amorphous HfO2 with 6.7 OH/nm², reaction O-H* + Hf(MeCp)2Me2 → O-Hf(MeCp)Me2* + MeCpH (Hf(MeCp)2Me2 = dimethylbis(methylcyclopentadienyl)hafnium) at a full inhibitor layer of acetylacetone (enol) (bound by Hacac + OH* → C5H7O2* + H2O; 3.3 per nm²), less one molecule per cell,, 1.19 nm² cell | HSE06-D3(BJ)//r2SCAN+rVV10 (remark: not checked against measurements; from a constrained structure, not a true saddle; one patch of a glass that a learned potential made) | apparent activation energy relative to the separated reactants: 3.22 eV | activation barrier relative to the adsorbed state: 4.02 eV | transition-state energy difference between the inhibited and uninhibited surfaces (inhibited − uninhibited, each at its best site): 3.39 eV